| Compound | Symmetry | System | Method | Remark | Result |
|---|---|---|---|---|---|
| B occupying Si sites at the coincidence-lattice interface of tetragonal MoSi₂(110) against Ti-terminated TiN(111) | - | one solute atom per 0.71 nm², matched at 4:9 surface cells, rotated by 0.1°, TiN strained by 0.9% and 0.6% | RPBE | the same calculation in r2SCAN missed its lab check; an idealized interface, with no sites tried inside the TiN; the conductor would break within itself first | free-surface minus interface segregation energy per solute atom (Rice-Wang, negative = embrittling), with the solute on the TiN fracture surface 1.06 eV |
| the gas-phase ligand exchange MoH2Cp2 + AlCl3 → MoHCp2Cl + AlHCl2 | - | - | ωB97X-D3(BJ) | - | activation entropy at 298 K and 1 bar relative to the separated reactants on the singlet surface -173.8 J/(mol K); zero-point vibrational energy contribution to the enthalpy of activation from separated reactants along the singlet path 2.4 kJ/mol |
| polar Pca2₁ phase of HfO₂ with 3.12 cat.% Mg and compensating vacancies on 1.56% of O sites | - | (001) film at 0% biaxial strain, one quasi-random Hf31MgO63 cell, single domain, axis 1 the long one and 3 along the polarization as counted from fluorite | r²SCAN | not checked against measurements | 33 component of the piezoelectric stress tensor e -1.15 C/m²; 31 component of the piezoelectric stress tensor e -1.71 C/m²; 32 component of the piezoelectric stress tensor e -1.42 C/m²; 15 component of the piezoelectric stress tensor e -0.29 C/m²; 24 component of the piezoelectric stress tensor e 0.59 C/m² |
| NH2 adsorbed on α-quartz SiO2(0001) with 9.7 geminal silanols per nm² | - | coverage 0.70 per nm², intact | ωB97M-V//r²SCAN+rVV10 | the same calculation in r2SCAN+rVV10 missed its lab check | adsorption energy (negative if bound) -0.35 eV |
| amorphous InGaZnO4 of low density (5.53 g/cm³) | - | In atom (bonded to 4 O; to 5 O without the defect; 2.89 Å from the defect) at interstitial H (charge -1; as a hydroxyl; nearest metals Zn at 2.4 Å, Zn at 2.4 Å, Ga at 2.5 Å, In at 2.9 Å and Ga at 2.9 Å) | LAK on r²SCAN geometries | such values missed their lab check, which had only other elements; a learned potential made the glass; metals trap two of the electrons, and in HSE06 such forms are almost never as stable as charge +1; includes a lasting rearrangement of the glass | indium-115 quadrupolar coupling C_Q 285 MHz |
| reaction Rh(acac)(CO)2(g) + 6 H2O(g) → Rh(s) + 3 CO2(g) + 4 CO(g) + 19/2 H2(g) | - | acac: acetylacetonate | r²SCAN+rVV10//rev-vdW-DF2 | this method missed its lab check, putting depositions too far uphill | reaction energy from total electronic energies 8.28 eV; Gibbs reaction energy at 200 °C, all gases at 1 bar each 0.72 eV; Gibbs reaction energy at 300 °C, all gases at 1 bar each -0.44 eV; Gibbs reaction energy at 400 °C, all gases at 1 bar each -1.62 eV |
| wurtzite GaN co-doped with Mg (25% of cation sites) and Zr (25% of cation sites) | - | stress-free, one quasi-random Ga24Mg12Zr12N48 cell, uniform polarization reversal through the layered hexagonal structure | r²SCAN | not checked against measurements | polarization switching barrier 129.8 meV per formula unit; reaction energy of polarization switching, E_final − E_initial, without dopant rearrangement 0.1 meV per formula unit; switched charge density along c divided by two (Ps) 106.8 μC cm⁻² |
| hydroxylated monoclinic ZrO2(-111), with 4.5 bridging OH per nm² | - | reaction O-H* + RuO4 → O-RuO3(OH)*, 1.33 nm² cell | rev-vdW-DF2//r²SCAN+rVV10 | r2SCAN+rVV10 missed its lab check on barriers; includes a rearrangement of the surface | Ea from the adsorbed state 0.95 eV |
| rhombohedral bismuth telluride | - | substitutional Cl impurity at the Te site (Cl_Te), on the 3a site with 6 Bi neighbours at a mean 3.27 Å | r²SCAN+rVV10 | - | Bader charge of the Cl atom in charge state +1 -0.72 e |
| unpassivated GaN(10-10) surface | - | etch step *NH + HF(g) → F (on 1 Ga) + *NH-H (HF splitting its H-F bond; once the site has reacted with 1 HF), 0.99 nm² cell | transition-state theory on RPBE//r²SCAN+rVV10 | not checked against measurements; a higher saddle may lie on the way | log10 of the rate of passage through the TS in s⁻¹ per free site from the gas-phase reactant at 1 Torr and 250 °C 0.5; log10 of the rate of passage through the TS in s⁻¹ per free site from the gas-phase reactant at 1 Torr and 600 °C 1.4; log10 of the forward rate constant (s⁻¹) at 25 °C, starting from the adsorbed reactant -1.6; log10 of the forward rate constant (s⁻¹) at 250 °C, starting from the adsorbed reactant 4.7; log10 of the forward rate constant (s⁻¹) at 600 °C, starting from the adsorbed reactant 8.1 |
| InN | P63mc | Frank–Shockley partial, Burgers vector 1/6⟨2-203⟩, line along ⟨11-20⟩, fault plane (0001), lowest core structure found, dipole array with cores 15 Å apart | r²SCAN | not checked against measurements; the cell has little or no gap, so it may not be converged | smallest bond angle in the indium-core dislocation structure 81 deg; largest bond angle in the In core 133 deg |
| H/Si(001)-(2×1) with one Ge atom at the nearest like surface site not directly bonded to the active site | - | reaction H* + H* → H2(g) (recombinative desorption) at neighbouring atoms of two dimers in one row (Si-H and Si-H), 2.36 nm² cell | r²SCAN+rVV10 | not checked against measurements | ΔE_rxn (separated products) 2.31 eV; reaction energy, final state = products on the surface before desorption 2.27 eV; desorption energy of the gaseous product 0.04 eV |
| wurtzite Al₀.₇₅Sc₀.₂₅N in which Mg replaces 4.17% of the cations and O replaces 4.17% of the anions | - | stress-free, one quasi-random Al34Sc12Mg2N46O2 cell | r²SCAN | - | √(C33^D/ρ) 9.26 km s⁻¹ |
| a-InGaO (In:Ga = 1:5) | - | Ga atom (bonded to 4 O; 3.65 Å from the defect) at an O vacancy holding one H (charge -1; as H on metal; the missing O was bonded to 3 Ga; nearest metals Ga at 2.1 Å, Ga at 2.2 Å, Ga at 2.3 Å, Ga at 3.1 Å and Ga at 3.7 Å) | LAK on r²SCAN geometries | such values missed their lab check; a learned potential made the glass; metals trap two of the electrons, and in HSE06 such forms are almost never as stable as charge +1; includes a lasting rearrangement of the glass | NQCC C_Q for Ga-71 -16.8 MHz |
| N₂H₄/Ir(211) adsorption system | - | - | rev-vdW-DF2 | - | nearest surface Ir distance from adsorbate N 2.15 Å; max. N-H bond length (adsorbate) 1.04 Å; intra-adsorbate N–N bond length 1.47 Å |
| Pca21-phase HfO₂ with tin on 3.12% of its cation sites and charge-uncompensated vacancies on 1.56% of its O sites | - | stress-free, one quasi-random Hf31SnO63 cell, uniform polarization reversal with the polar and spacer layers swapping roles | HSE06 on r²SCAN+rVV10 geometries | not checked against measurements; may be too low, as this method's own top may lie elsewhere; another path to the same state is lower | polarization switching barrier 49.1 meV per formula unit |
| NH₂/NH₃-terminated AlN(0001), with NH₂ on 3/4 and NH₃ on 1/4 of the topmost Al atoms | - | reaction N-H* + MoOCl4 → N-MoOCl3* + HCl, 1.00 nm² cell | optB88-vdW//r²SCAN+rVV10 | r2SCAN+rVV10 missed its lab check on barriers; an electron probably moves on adsorption; other bonds change too; the adsorbed molecule is an ion; the polar slab has an unscreened field | Ea from the adsorbed state 0.88 eV |
| 6R-CaSi2 | R-3m | r2SCAN structure | LAK | - | areal ballistic conductance for transport normal to the (0001) plane 0.0887 ×10¹⁵ S/m²; areal ballistic conductance for transport normal to the (10-10) plane 0.158 ×10¹⁵ S/m²; areal ballistic conductance for transport normal to the (11-20) plane 0.157 ×10¹⁵ S/m²; areal ballistic conductance for transport normal to the (10-11) plane 0.158 ×10¹⁵ S/m² |
| isolated Ar⁰–Ar⁰ atom pair | - | lowest electronic state found, relative to the separate atoms | scalar-relativistic PBE0 | the same calculation in r2SCAN missed its lab check on noble gases' repulsion below 80 eV | interaction energy at a separation of 1 Å 94.64 eV; interaction energy at a separation of 1.1 Å 64.59 eV; interaction energy at a separation of 1.2 Å 46.43 eV; interaction energy at a separation of 1.3 Å 35.29 eV; interaction energy at a separation of 1.4 Å 27.20 eV; interaction energy at a separation of 1.5 Å 20.56 eV |
| BaNi₂P₂ | I4/mmm, No. 139 | r2SCAN structure | r²SCAN+SOC | - | areal ballistic conductance for transport normal to the (001) plane 0.364 ×10¹⁵ S/m²; areal ballistic conductance for transport normal to the (100) plane 0.822 ×10¹⁵ S/m²; areal ballistic conductance for transport normal to the (110) plane 0.820 ×10¹⁵ S/m²; areal ballistic conductance for transport normal to the (101) plane 0.799 ×10¹⁵ S/m²; areal ballistic conductance for transport normal to the (111) plane 0.808 ×10¹⁵ S/m² |
| pristine Mo(110) | - | reaction [C2H5O]* + Mo(cht)(CO)3 → [C2H5O]Mo(cht)(CO)2* + CO (Mo(cht)(CO)3 = tricarbonyl(cycloheptatriene)molybdenum) at a full inhibitor layer of ethanol (bound by EtOH → C2H5O* + ½ H2; 5.9 per nm²), less one molecule per cell,, 1.54 nm² cell | rev-vdW-DF2//r²SCAN+rVV10 | not checked against measurements; from a constrained structure, not a true saddle; the reference layer relaxed to a lower form; the top may be a constrained point on the way into the layer | energy of the transition state with respect to the separated reactants 1.11 eV |
| orthorhombic antimony selenide | - | substitutional Ga impurity at the Sb site (Ga_Sb), on the 4c site with 5 Se neighbours at a mean 2.84 Å | r²SCAN+rVV10 with HSE06 band edges | a lower state may be missing | zero-phonon energy for hole capture at a centre of charge -2 0.96 eV; dFC (hole capture, initial charge state -2) 0.55 eV; mean energy of the phonons coupled to hole capture by a centre of charge -2 12 meV; lower-bound Huang-Rhys factor for capture of a hole by the defect with charge -2 46.8; classical barrier height Eb for nonradiative h⁺ capture at q = -2 0.08 eV; FWHM at 300 K of the luminescence from hole capture by a centre of charge -2 0.40 eV |
| bond-breaking step HCN* → CH* + N* on nitrogen-precovered ruthenium (0001), 5.9 N nm⁻² | - | 1.02 nm² cell | rev-vdW-DF2 | the barrier may be too high, as the path starts above the reactants' lowest state | breaking C-N bond distance at the TS 1.87 Å; rigid-slab imaginary frequency at the first-order saddle point, given as a positive number 434 cm^-1; Q_ads^TS (Bader, net) -0.94 e; ΔZPE‡ (forward) -0.05 eV |
| amorphous SiO₂ layer between (110)-oriented molybdenum electrodes with an added O coverage of 1.8 nm⁻² | - | interface 2 | LAK | one small model of the interface; the same calculation in HSE06 failed its lab check on electron barriers | valence band offset between the electrode Fermi level and the oxide VBM 3.90 eV |
| NH₂/NH-terminated amorphous Si₃N₄ (4.3 NH₂/nm², 4.3 NH/nm²) | - | reaction CoCp(CO)2 → Co(C5H5)(CO)* + CO (CoCp(CO)2 = dicarbonyl(cyclopentadienyl)cobalt), 1.16 nm² cell | r²SCAN+rVV10 | its electronic state is in doubt; one patch of a glass that a learned potential made; the slab has a lower form | dTS(Co–N) of the bond formed in the reaction 2.11 Å; dTS(Co–C) of the bond cleaved in the reaction 2.14 Å; lower bound on ν_imag of the transition state 172 cm^-1 |
| MoSi₂(10-11) surface reaction SiBr₃I* → SiBr₃* + I* (hexagonal crystal structure, Si-terminated slab) | - | - | RPBE//rev-vdW-DF2 | the surface itself rearranges; the reactant is unbound in this method, so this means little | energy barrier for the surface reaction from the adsorbed initial state 0.47 eV |
| a-GaZnO (Ga:Zn = 2:1) | - | O atom (bonded to 1 Ga and 3 Zn; 3.99 Å from the defect) at an O vacancy holding one H (charge +1; as H on metal; the missing O was bonded to 2 Ga and 2 Zn; nearest metals Ga at 1.8 Å, Zn at 2.1 Å, Ga at 2.4 Å, Zn at 2.6 Å and Ga at 3.4 Å) | LAK on r²SCAN geometries | such values missed their lab check; a learned potential made the glass | ¹⁷O C_Q -4.04 MHz |
| Ti(NH)I₃(ad) → Ti(HI)NI₂(ad) on TiN(100) (N/Ti-terminated) | - | - | harmonic transition-state theory on rev-vdW-DF2 | this method missed its lab check on barriers | log10(k1/s⁻¹), forward step, T = 200 °C -12.1; log10(k1/s⁻¹), forward step, T = 300 °C -7.7; log10(k1/s⁻¹), forward step, T = 400 °C -4.5 |
| polar orthorhombic Hf₀.₅Zr₀.₅O₂ (space group 29) with a cation-site Si fraction of 6.25% | - | (001) film at -2% biaxial strain, one quasi-random Hf15Zr15Si2O64 cell, single domain, axis 1 the long one and 3 along the polarization as counted from fluorite | PBEsol | not checked against measurements | 33 component of the piezoelectric stress tensor e -1.41 C/m²; 31 component of the piezoelectric stress tensor e -2.15 C/m²; 32 component of the piezoelectric stress tensor e -2.29 C/m²; 15 component of the piezoelectric stress tensor e -0.35 C/m²; 24 component of the piezoelectric stress tensor e 0.96 C/m² |
| Sn atom occupying an Ta site in amorphous Ta₄N₅ | - | mean over sites | r²SCAN | a learned potential made the glass | net Bader charge of Sn 1.31 e; atomic volume of Sn from Bader analysis 15.8 Å3; local moment on the Sn atom 0.0 Bohr magnetons; shortest Sn–X distance (X = any atom) 2.09 Å |
| m-hafnium oxide | - | substitutional Ti impurity at the Hf site (Ti_Hf), in its lowest form at each charge | DD-r²SCAN | the supercell may bias an open shell's anisotropy; not checked against measurements | formation energy shift per percent of tensile biaxial (001) strain, q = -1, at EF = EV 15 meV/%; strain sensitivity of the charged-state formation energy at the VBM, q = -1, uniaxial tensile stress along [100], signed per unit tensile strain -40 meV/% |
| gas-phase dissociative ionization e⁻ + SiMe(OMe) → SiMe⁺ + OCH3 + 2 e⁻ | - | - | r²SCAN-D4//ωB97X-D3(BJ) | not checked against measurements | thermodynamic threshold (T = 0 K) 11.63 eV |